DFT results

With r²SCAN on HSE06 geometries, we obtain for a pair made of a N atom occupying an O lattice site and a Ca atom occupying an Y lattice site in cubic O3Y2 (Ia-3) (charge +2, spin 1, on the Y site with 6 O at a mean 2.28 Å, about C1 symmetry, nucleus: Y with 6 O at 2.16 to 2.63 Å, 3.4 Å from the atom with the most spin) (remark: the isotropic part lacks core polarization) an isotropic HFCC of ⁸⁹Y of -2.78 MHz and a ⁸⁹Y dipolar hyperfine coupling constant T (A∥ = A_iso + 2T) of -0.66 MHz.